Task: estimate the DFT (r2SCAN) result for orthorhombic SnCuYS3 [Cmcm].
Answer: density 4.79 g/cm³

Q: What does r²SCAN+rVV10 give for orthorhombic Bi3InBa [Pmn21]?
A: The density is 8.21 g/cm³.

Task: estimate the DFT (r2SCAN) result for Na2DyWO4(PO4) [Ibca].
Answer: density 4.90 g/cm³

Task: estimate the DFT (r2SCAN) result for cubic Ba (elemental barium) [Fm-3m] (remark: elastically unstable).
Answer: density 3.40 g/cm³
Experimentally, Ba (bcc, Im-3m) has a density of 3594 kg/m³.

Task: estimate the DFT (r2SCAN) result for monoclinic Sn3In2Sr [C2/c].
Answer: density 6.55 g/cm³

Q: What does DFT (r2SCAN) give for tetragonal YPS [P4/nmm]?
A: The density is 4.33 g/cm³.

Task: estimate the DFT (r2SCAN) result for tetragonal MoNaKO2F4 [P4/nmm].
Answer: density 3.00 g/cm³

Q: What does DFT (r2SCAN) give for hexagonal CsPb(CO3)F (cesium lead fluorocarbonate) [P-6m2]?
A: The density is 5.50 g/cm³.

Q: What does r²SCAN+rVV10 give for orthorhombic tungsten(IV) telluride?
A: The density is 9.23 g/cm³.
In the lab, WTe2 (Pmn21) shows a density of 9.43 g/cm³ (orthorhombic, 298 K).

Q: What does DFT (r2SCAN) give for cubic GaRhRuV [F-43m]?
A: The density is 10 g/cm³.

Q: What does DFT (r2SCAN) give for Sc3Co8In [P3m1]?
A: The density is 7.24 g/cm³.

Task: estimate the DFT (r2SCAN) result for tetragonal La2Au4Ge3Bi [P-4m2].
Answer: density 10.9 g/cm³

Task: estimate the DFT (r2SCAN) result for D019 Fe3Ga [P63/mmc].
Answer: density 8.07 g/cm³

Task: estimate the r²SCAN+rVV10 result for orthorhombic Bi3AsS6 [Cmc21].
Answer: density 5.82 g/cm³

Task: estimate the r²SCAN+rVV10 result for triclinic C8H9N5O2S [P-1].
Answer: density 1.60 g/cm³

Q: What does r²SCAN+U give for BaHo2CoO5 [Pnma]?
A: The density is 8.23 g/cm³.

Task: estimate the DFT (r2SCAN) result for Th [Im-3m] (remark: elastically unstable).
Answer: density 11.9 g/cm³
Measurements on it find a density of 11.1 g/cm³ (β, bcc, high-temperature phase).

Q: What does r²SCAN+rVV10 give for monoclinic Co4Cs7Se8 [C2/c]?
A: The density is 4.67 g/cm³.

Task: estimate the DFT (r2SCAN) result for monoclinic V5TaC3 [C2/m].
Answer: density 7.52 g/cm³

Q: What does DFT (r2SCAN) give for hexagonal Ga2Np [P6/mmm]?
A: The density is 9.59 g/cm³.

Task: estimate the DFT (r2SCAN) result for orthorhombic Co2SrN2 [Ibam] (remark: elastically unstable).
Answer: density 5.17 g/cm³

Task: estimate the DFT (r2SCAN) result for hexagonal PtZrP [P-6m2].
Answer: density 10.3 g/cm³

Task: estimate the DFT (r2SCAN) result for orthorhombic BiLa2AsO6 [Cmc21].
Answer: density 6.48 g/cm³

Q: What does DFT (r2SCAN) give for CrFe2AlB4 [Pmmm]?
A: The density is 5.69 g/cm³.